Simulation summary

| compound | space group | functional | density of electronic states at ε_F [per eV per atom] |
|---|---|---|---|
| tetragonal Mg2RhBi2 | I4_1/amd, No. 141 | r2SCAN+rVV10 | 0.39 |
| Y3Bi2As | P-3m1 | r2SCAN+rVV10 | 0.13 |